First-principles data

| formula | case | theory | remark | decadic logarithm of the reactive sticking coefficient at 300 °C in the absence of blocking by the layer |
|---|---|---|---|---|
| reaction Ir(MeCp)(cod)* → Ir(cyclo[CCH2CH2CHCHCH2CH2CH])(MeCp)* + H* on Ir(211) precovered with 7.7 NH per nm² | 1.82 nm² cell, cod: 1,5-cyclooctadiene | harmonic transition-state theory on r2SCAN+rVV10//rev-vdW-DF2 | the same calculation in rev-vdW-DF2 missed its lab check on clean surfaces' barriers; any barrier to entering the layer is left out; DFT didn't follow the whole path; may be too fast, as any rise to the separated fragments isn't counted | -0.3 |